Formula; Symmetry; Case; Functional; Remark; Result; measured
cubic MoBaO3; -; ε_biax = +2.4% in the (001) plane; PBEsol+U; without LO-TO splitting; highest zone-center phonon frequency 597 cm-1; -
Sr2As2O2TeSe2; C2/m; -; r²SCAN; doubtful: the cell and its end members may not have kept one structure; energy of mixing from Sr2As2O2Te3 and Sr2As2O2Se3 in the C2/m structure 12.42 meV/atom; -
MgCd3S2Te2; Fmm2; -; HISS+SOC; -; calculated smallest direct gap 1.806 eV; -
AuRhMg4; P4/mmm; -; HSE06; without LO-TO splitting; highest zone-center phonon frequency 345 cm-1; -
Hg4BeS3Te2; R3m; -; PBEsol; -; volume 26.3 Å³/atom; -
BiIn2SbS2; Cm; -; DD-r²SCANH; -; calculated band gap 1.51 eV; -
Cd2ZnPd3Mg3Ba3; Cm; -; AM05; doubtful: it includes the strain energy of another functional's geometry; formation energy -0.37 eV/atom; -
Zr2YN3; I4/mmm; -; MS-B86bl; -; density of states within about 0.2 eV of the Fermi level 0.263 states/eV per atom; -
AlInAg2O2Se2; P1; -; MACE-MPA-0 (machine-learned potential); -; "shear modulus (Hill average) 14.18 GPa; Young's modulus (Hill average) 37.33 GPa; Poisson's ratio (Hill average) 0.316; longitudinal speed of sound in a polycrystal 3.130 km/s; transverse speed of sound in a polycrystal 1.623 km/s; elastic Debye temperature 195.7 K"; -
TaAlO4; P2/c; -; r²SCAN; -; "density 7.496 g/cm³; mean distance to the nearest neighbour 1.898 Å; lattice constant a 4.524 Å; lattice constant b 5.456 Å; lattice constant c 4.882 Å; β of the conventional cell 91.39 °"; TaAlO4 (alumotantite, Pbcn): density = 7.47 g/cm³
ZnAu2TiLa; I-4m2; -; PBEsol+DMFT; -; calculated band gap 0.00 eV; -
HfZr2C2N; P-3m1; keeping the Zr2NbC2N lattice; r²SCAN; -; "mean distance to the nearest neighbour 2.284 Å; mean distance from the Hf site to its 6 nearest neighbours 2.305 Å"; -